Calculated properties

Compound; Space group; Method; Result
orthorhombic MgTeO₃; No. 62; r2SCAN + SOC; "SOC-induced valence-band spin splitting 0.00 meV; valence-band spin-splitting coefficient α 0.00 eV Å; CB spin splitting 0.00 meV; conduction-band spin-splitting coefficient α 0.00 eV Å"
CDO-type zeolite SiO2; Cmcm; r2SCAN + SOC; "SOC-induced valence-band spin splitting 0.00 meV; valence-band spin-splitting coefficient α 0.00 eV Å; CB spin splitting 0.00 meV; conduction-band spin-splitting coefficient α 0.00 eV Å"
orthorhombic Hg(OH)F; No. 19; r2SCAN + SOC; "SOC-induced valence-band spin splitting 0.00 meV; valence-band spin-splitting coefficient α 0.09 eV Å; CB spin splitting 0.00 meV; conduction-band spin-splitting coefficient α 0.06 eV Å"
C14H12N4O3S; P21; r2SCAN + SOC; "SOC-induced valence-band spin splitting 0.00 meV; CB spin splitting 0.00 meV"
NaAcOsO6; P312; r2SCAN + SOC; "SOC-induced valence-band spin splitting 80 meV; CB spin splitting 3 meV; conduction-band spin-splitting coefficient α 0.10 eV Å"
monoclinic C₁₃H₁₄F₃NO₃; No. 4; r2SCAN + SOC; "SOC-induced valence-band spin splitting 0.00 meV; CB spin splitting 0.00 meV"
orthorhombic Ba₂CaF₆; No. 71; r2SCAN + SOC; "SOC-induced valence-band spin splitting 0.00 meV; valence-band spin-splitting coefficient α 0.00 eV Å; CB spin splitting 0.00 meV; conduction-band spin-splitting coefficient α 0.00 eV Å"
orthorhombic Cu₂ZnGeSe₂S₂; No. 42; r2SCAN + SOC; "SOC-induced valence-band spin splitting 3 meV; valence-band spin-splitting coefficient α 0.09 eV Å; CB spin splitting 9 meV; conduction-band spin-splitting coefficient α 0.55 eV Å"
(H3O)ReO4; P-1; r2SCAN + SOC; "SOC-induced valence-band spin splitting 0.00 meV; valence-band spin-splitting coefficient α 0.00 eV Å; CB spin splitting 0.00 meV; conduction-band spin-splitting coefficient α 0.00 eV Å"
rhombohedral Li₂GeTeO₆; No. 146; r2SCAN + SOC; "SOC-induced valence-band spin splitting 1 meV; CB spin splitting 0.00 meV"
hexagonal Ba₃Ti₃O₆(BO₃)₂; No. 189; r2SCAN + SOC; "SOC-induced valence-band spin splitting 0.00 meV; CB spin splitting 0.00 meV"
orthorhombic LiGaSiO₄; No. 33; r2SCAN + SOC; "SOC-induced valence-band spin splitting 0.00 meV; CB spin splitting 0.00 meV"
39H-SiC; No. 156; r2SCAN + SOC; "SOC-induced valence-band spin splitting 0.00 meV; CB spin splitting 0.00 meV"
tetragonal Rb₅AuI₄; No. 139; r2SCAN + SOC; "SOC-induced valence-band spin splitting 0.00 meV; valence-band spin-splitting coefficient α 0.00 eV Å; CB spin splitting 0.00 meV; conduction-band spin-splitting coefficient α 0.00 eV Å"
BaAgBiTe3; P21/m; r2SCAN + SOC; "SOC-induced valence-band spin splitting 0.00 meV; valence-band spin-splitting coefficient α 0.00 eV Å; CB spin splitting 0.00 meV; conduction-band spin-splitting coefficient α 0.00 eV Å"
monoclinic AuPO₄; No. 15; r2SCAN + SOC; "SOC-induced valence-band spin splitting 0.00 meV; valence-band spin-splitting coefficient α 0.00 eV Å; CB spin splitting 0.00 meV; conduction-band spin-splitting coefficient α 0.00 eV Å"